germanium diarsenide (No. 55), pair of As_Ge and Ge_As antisite defects, charge: 0 by r2SCAN+rVV10 → energy to exchange two nearby atoms 0.67 eV
Zr3CN2 (Immm), C and N on each other's sites, charge: 0 by r2SCAN meta-GGA → energy to exchange two nearby atoms 0.07 eV
Ni5Al3 (Cmmm), Al and Ni on each other's sites, charge: 0 by r2SCAN meta-GGA → energy to exchange two nearby atoms 0.71 eV
β-hafnium oxyphosphate, pair of O_P and P_O antisite defects, charge: 0 by r2SCAN meta-GGA (remark: ends as another defect, in which an exchanged atom lies far from the site that it was given) → energy to exchange two nearby atoms 12.39 eV
NbVP (No. 62), Nb–V exchange defect, charge: 0 by r2SCAN meta-GGA → energy to exchange two nearby atoms 1.09 eV
InGa7As8 (F-43m), Ga and In on each other's sites, charge: 0 by r2SCAN meta-GGA → energy to exchange two nearby atoms -0.23 eV
Ba2Cu2P2Te2O13 (C2/c), Cu and Te on each other's sites, charge: 0 by r2SCAN meta-GGA → energy to exchange two nearby atoms 2.70 eV
SrMgGe (No. 62), pair of Mg_Sr and Sr_Mg antisite defects, charge: 0 by r2SCAN meta-GGA → energy to exchange two nearby atoms 1.61 eV
Cu2Al2Te3Se (No. 5), pair of Al_Cu and Cu_Al antisite defects, charge: 0 by r2SCAN+rVV10 → energy to exchange two nearby atoms 0.99 eV
TaW7 (No. 123), pair of Ta_W and W_Ta antisite defects, charge: 0 by r2SCAN meta-GGA → energy to exchange two nearby atoms 0.03 eV
Zr2InC MAX phase, pair of In_Zr and Zr_In antisite defects, charge: 0 by r2SCAN meta-GGA → energy to exchange two nearby atoms 4.85 eV
Ti2CN (No. 123), pair of C_N and N_C antisite defects, charge: 0 by r2SCAN meta-GGA → energy to exchange two nearby atoms 0.02 eV